| Formula | Case | Theory | Shortest center-to-ligand Zn-N distance [angstrom] | Longest Zn–N distance from central atom to ligand [angstrom] | Central Zn atomic charge from intrinsic atomic orbitals [e] | Q_Bader of the central Zn [e] |
|---|---|---|---|---|---|---|
| gaseous Zn(iPr-amd)2 | iPr-amd: N,N'-diisopropylacetamidinato | PBE0-D3(BJ) | 2.020 | 2.026 | 1.40 | 1.20 |